Calculated properties

Calculations on the (001) face of Ca-Mg-Pb compound CaMgPb (space group Pnma) (outermost layer Ca, subsurface Pb) with r2SCAN yield an outer atoms move out from slab middle (Ca) of -0.15 Å. Calculations on Bi6SiTe10(0001) (space group R-3m) (outermost layer Te, subsurface Bi, Te, Bi, Te, Te, Bi, Te and Si) with r2SCAN+rVV10 yield an outer atoms move out from slab middle (Te) of 0.02 Å. With r2SCAN, we obtain for the (001) surface of GdCoSi2 (space group Cmcm) (ending in GdCoSi2 over GdCoSi2) an outer atoms move out from slab middle (Si) of -0.01 Å, an outer atoms move out from slab middle (Gd) of -0.05 Å and an outer atoms move out from slab middle (Co) of 0.06 Å. Calculations on the (0001) surface of rhombohedral Sb2Te3 (space group R-3m) (ending in Te over Sb) with r2SCAN+rVV10 yield an outer atoms move out from slab middle (Te) of 0.00 Å. Calculations on the (001) surface of NiRuGa2 (space group P4/mmm) (ending in half a plane of Ga over NiRu) with r2SCAN yield an outer atoms move out from slab middle (Ga) of -0.21 Å. With r2SCAN, we obtain for C14 Laves phase SmRu2(10-11) (outermost layer a half-occupied layer of Ru, subsurface SmRu) an outer atoms move out from slab middle (Ru) of -0.33 Å. Calculations on the (130) face of Y4InS2 (yttrium indium sulfide) (space group Cmcm) (outermost layer In, subsurface Y) with r2SCAN+rVV10 yield an outer atoms move out from slab middle (In) of 0.01 Å. With r2SCAN, we obtain for the (001) face of TiFeP (titanium iron phosphide) (space group Pnma) (outermost layer Fe, subsurface P) an outer atoms move out from slab middle (Fe) of -0.05 Å.